Simulation summary

| crystal | symmetry | theory | calculated TASK lowest direct band gap minus fundamental band gap [eV] |
|---|---|---|---|
| orthorhombic LiSH (lithium hydrogen sulfide) | Ama2, #40 | TASK | 0.00 |
| orthorhombic Na2O2 (sodium peroxide) | Immm, #71 | TASK | 0.24 |
| rhombohedral CdCl2 (cadmium(II) chloride) | R-3m, #166 | TASK | 0.20 |
| rhombohedral YAg3C6N6 | R-3m, #166 | TASK | 0.06 |